Computed values

Within r2SCAN+U, orthorhombic Ti2NiO5 (Cmcm, orthorhombic) is found to have a maximum local magnetic moment of 1.68 μB, a μ_0M_s of 0.00 T and an energy change from FM to the most stable non-FM ordering of -2 meV per magnetic atom.